Simulation summary

wurtzite AlN (#186), boron-for-aluminum substitution complexed with a calcium-for-aluminum substitution, charge -1, Cs symmetry, local vibrational mode: the 3rd highest of 3, mostly of atoms other than the defect's B, in a phonon gap / RPBE at r2SCAN's lattice (remark: its lab check passed, but had no case like this) / harmonic vibrational wavenumber: 602 cm⁻¹
hexagonal La₂O₃, aluminum-for-lanthanum substitution complexed with an oxygen monovacancy, charge 0, at a 4-fold site of O, C1 but nearly Cs symmetry, local vibrational mode: the highest of 2, mainly a stretch of O-Al / HSE06 at r2SCAN's lattice (remark: its lab check passed, but had no case like this; may lie within the host's longitudinal optical band) / harmonic vibrational wavenumber: 579 cm⁻¹
hydroxylated α-cristobalite SiO₂(101) (single silanols, 4.9 OH/nm²), band of the Si-O stretch of OH bonded to Si (one mode per cell) at the reacting site after the step B-O-H* + Hf(NMe2)4 → B-O-Hf(NMe2)3* + HNMe2 (earlier: BCl3 binds at O-H and loses Cl as HCl, then H2O replaces the grafted group's Cl with OH, releasing HCl (twice)), 1.6 nm² cell / r2SCAN+rVV10 (remark: such values missed their lab check in r2SCAN+rVV10; the product may have lower forms) / ω_harm: 977 cm⁻¹ / vibrational wavenumber in the harmonic approximation with hydrogen exchanged for deuterium: 977 cm⁻¹
clean Si(001)-2×1, band of the antisymmetric deformation of GeH3 bonded to Si (2 modes per cell) at the reacting site after the step GeH4(g) → GeH3* + H* (at the two atoms of one dimer (bare Si and bare Sn)), 2.4 nm² cell / r2SCAN+rVV10 (remark: the product may have lower forms) / intensity-weighted band centre (harmonic): 875 cm⁻¹ / vibrational wavenumber in the harmonic approximation with hydrogen exchanged for deuterium: 622 cm⁻¹
bare monoclinic WO3(001), band of the Mo-Cl stretch of Cl bonded to Mo (mixed with the W-O stretch of O bonded to Mo and W; one mode per cell) at the reacting site after the step MoO2Cl2 → MoO2Cl* + Cl*, 1.1 nm² cell / r2SCAN+rVV10 (remark: such values missed their lab check in r2SCAN+rVV10; the product may have lower forms) / ω_harm: 473 cm⁻¹
Ge(111), with one H on each top Ge atom, band of the bend of GeH bonded to three Ge (10 modes per cell) at the reacting site before the step Ge-H* + MoO2Cl2 → Ge-MoO2Cl* + HCl, 1.2 nm² cell / DFT (PBEsol) / intensity-weighted band centre (harmonic): 540 cm⁻¹
zinc blende GaP, tellurium-for-phosphorus substitution complexed with interstitial hydrogen, charge 0, C3v symmetry, local vibrational mode: the 2nd highest of 2, a bend or wag of H across its bond to Ga, 2-fold degenerate / RPBE at r2SCAN's lattice (remark: the cell may be too small) / ω_harm (64-site cell, 1 k-point): 813 cm⁻¹
ruthenium(0001) carrying a quarter monolayer of oxygen in hcp hollows, (2×2), band of the Al-C stretch of CH3 bonded to Al (mixed with the rock of CH3 bonded to Al; one mode per cell) at the reacting site after the step AlMe3 → AlMe2* + Me*, 1.0 nm² cell / rev-vdW-DF2 (remark: such values missed their lab check in r2SCAN+rVV10; the product may have lower forms) / ω_harm: 659 cm⁻¹
amorphous InGaZnO₄ slab bearing 6.9 OH per square nanometer of surface, band of the bend of OH bonded to Ga and Hf (the lower in wavenumber of 2 such; one mode per cell) at the reacting site after the step O-H* + HfCl4 → O-HfCl3* + HCl, 1.2 nm² cell / r2SCAN+rVV10 (remark: such values missed their lab check in r2SCAN+rVV10; one small patch, and a learned potential made the glass; the product may have lower forms) / ω_harm: 555 cm⁻¹ / vibrational wavenumber in the harmonic approximation with hydrogen exchanged for deuterium: 407 cm⁻¹
α-quartz GeO₂ (#152), germanium monovacancy complexed with interstitial hydrogen, charge -1, C1 symmetry, local vibrational mode: the 3rd highest of 5, mostly of atoms other than the defect's H and O, in a phonon gap / DFT (r2SCAN) (remark: its lab check passed, but had no case like this) / harmonic vibrational wavenumber: 792 cm⁻¹ / ω_harm (72-site cell, 1 k-point): 792 cm⁻¹ / harmonic frequency ω with an O atom 1.02 Å away from the defect's H labeled as ¹⁸O instead of ¹⁶O: 758 cm⁻¹
hydroxylated monoclinic HfO₂(-111) with terminal and bridging OH densities of 2.3 and 2.3 nm⁻² respectively, band of the bend of OH bonded to two Hf (the 4th highest in wavenumber of 7 such; one mode per cell) at the reacting site before the step O-H* + O-Hf(OH)3* → (O)2Hf(OH)2* + H2O (earlier: HfCl4 binds at O-H and loses Cl as HCl, then H2O replaces the grafted group's Cl with OH, releasing HCl (three times)), 1.3 nm² cell / r2SCAN+rVV10 (remark: such values missed their lab check in r2SCAN+rVV10) / ω_harm: 751 cm⁻¹
O-covered Mo(110) (2×1, 0.5 ML, threefold hollows), band of the twist of NH2 bonded to Mo and N (mixed with the rock of NH2 bonded to Mo and N; one mode per cell) at the reacting site after the step N2H4 → NHNH2* + H* (N2H4 dissociates at a bond to H), 1.1 nm² cell / rev-vdW-DF2 (remark: such values missed their lab check in r2SCAN+rVV10; the product may have lower forms) / ω_harm: 1207 cm⁻¹
sinoite (Si₂N₂O), boron-for-silicon substitution complexed with a phosphorus-for-silicon substitution, charge 0, C1 symmetry, local vibrational mode: the 2nd highest of 2, mostly of atoms other than the defect's P and B, in a phonon gap / DFT (r2SCAN) (remark: its lab check passed, but had no case like this) / harmonic vibrational wavenumber: 867 cm⁻¹
hafnon (HfSiO₄), aluminum-for-silicon substitution complexed with a nitrogen-for-oxygen substitution, charge +3, C1 symmetry, local vibrational mode: the only one, mainly a stretch of O-N / PBEsol at r2SCAN's lattice (remark: its lab check passed, but had no case like this) / harmonic vibrational wavenumber: 1753 cm⁻¹
rhombohedral LaAlO₃ (#167), aluminum monovacancy complexed with interstitial hydrogen, charge -2, C1 symmetry, local vibrational mode: the only one, mainly a stretch of O-H / PBEsol at r2SCAN's lattice (remark: the structure changed as it relaxed) / harmonic vibrational wavenumber: 3277 cm⁻¹
hydroxylated α-Al₂O₃(0001) with a bridging OH density of 15.3 nm⁻², band of the bend of OH bonded to two Al (the 2nd highest in wavenumber of 4 such; 2 modes per cell) at the reacting site after the step O-H* + Si(nPr)Cl3 → O-Si(nPr)Cl2* + HCl, 1.4 nm² cell / rev-vdW-DF2 (remark: such values missed their lab check in r2SCAN+rVV10; the product may have lower forms; less sure, as it couples to atoms that were held) / intensity-weighted band centre (harmonic): 860 cm⁻¹
wurtzite GaN, cadmium-for-gallium substitution complexed with interstitial fluorine, charge -1, C1 but nearly Cs symmetry, local vibrational mode: the highest of 8, mostly of atoms other than the defect's F / RPBE at r2SCAN's lattice / harmonic vibrational wavenumber: 813 cm⁻¹
2H-MoS₂, tantalum-for-molybdenum substitution complexed with interstitial hydrogen, 2H polytype, at the measured lattice, charge 0, C2v symmetry, local vibrational mode: the highest of 4 / DFT (r2SCAN) / harmonic vibrational wavenumber: 1562 cm⁻¹ / ω_harm (defect H → D): 1108 cm⁻¹
cubic InP (#216), beryllium-for-indium substitution complexed with a phosphorus antisite on the indium site, charge -1, Cs symmetry, local vibrational mode: the 5th highest of 13 found about its light atoms / DFT (r2SCAN) (remark: further local modes may be missing; the cell may be too small; may lie within the host's longitudinal optical band) / harmonic vibrational wavenumber: 352 cm⁻¹
Ir(111) with no preadsorbed species, band of the symmetric C-H stretch of CH2 bonded to C and Ir (mixed with the antisymmetric C-H stretch of CH3 bonded to C; one mode per cell) at the reacting site before the step ZnEt* → Zn* + Et* (earlier: ZnEt2 dissociates at its bond to Et), 1.0 nm² cell / DFT (PBEsol) (remark: such values missed their lab check in r2SCAN+rVV10) / ω_harm: 2936 cm⁻¹
ZrSiO₄ (#141), nitrogen-for-oxygen substitution complexed with a phosphorus-for-silicon substitution, charge +1, Cs symmetry, local vibrational mode: the only one / RPBE at r2SCAN's lattice (remark: its lab check passed, but had no case like this; may lie within the host's longitudinal optical band) / harmonic vibrational wavenumber: 1100 cm⁻¹
β-Si3N4(0001) with 6.0 NH2 and 6.0 NH per nm², band of the twist of NH2 bonded to two Si (mixed with the Mo-N stretch of N bonded to Mo and Si; one mode per cell) at the reacting site after the step N-H* + MoF6 → N-MoF5* + HF, 1.5 nm² cell / r2SCAN+rVV10 (remark: such values missed their lab check in r2SCAN+rVV10; other bonds also changed, which the equation doesn't show; the product may have lower forms) / ω_harm: 1154 cm⁻¹
bare Rh(111), band of the antisymmetric deformation of CH3 bonded to C (the higher in wavenumber of 2 such; one mode per cell) at the reacting site before the step Et* + H* → C2H6 (earlier: C2H6 dissociates at a bond to H), 1.0 nm² cell / DFT (PBEsol) (remark: such values missed their lab check in r2SCAN+rVV10) / ω_harm: 1453 cm⁻¹
HfZrO₄ (#7), tungsten-for-hafnium substitution complexed with interstitial oxygen, polar orthorhombic phase, Hf and Zr in alternate (001) planes, charge +2, at a 3-fold site of O, C1 symmetry, local vibrational mode: the only one, mainly a stretch of O-O / HSE06 at r2SCAN's lattice (remark: its lab check passed, but had no case like this) / harmonic vibrational wavenumber: 1065 cm⁻¹
zinc-blende GaAs (F-43m), O on As's site next to Si on Ga's site, charge +2, Cs symmetry, local vibrational mode: the highest of 4, shared by the defect's O and Si / DFT (r2SCAN) / harmonic vibrational wavenumber: 849 cm⁻¹ / ω_harm (64-site cell, 1 k-point): 850 cm⁻¹ / harmonic vibrational frequency with silicon-30 substituted for the defect's silicon-28 atom: 839 cm⁻¹ / ω_harm (¹⁶O→¹⁸O at defect O): 819 cm⁻¹
β-Ga2O3 (C2/m), Si on Ga's site next to Zn on Ga's site, charge 0, at a 4-fold site of Ga, C1 symmetry, local vibrational mode: the highest of 4, mainly a stretch of O-Si / DFT (r2SCAN) (remark: its lab check passed, but had no case like this) / harmonic vibrational wavenumber: 936 cm⁻¹ / harmonic vibrational frequency with silicon-30 substituted for the defect's silicon-28 atom: 924 cm⁻¹ / harmonic frequency ω with an O atom 1.62 Å away from the defect's Si labeled as ¹⁸O instead of ¹⁶O: 908 cm⁻¹
4H-SiC (P63mc), Cl on C's site next to P on Si's site, 4H polytype, charge +2, Cs symmetry, local vibrational mode: the highest of 3, mostly of atoms other than the defect's P, in a phonon gap / PBEsol at r2SCAN's lattice (remark: its lab check passed, but had no case like this) / harmonic vibrational wavenumber: 692 cm⁻¹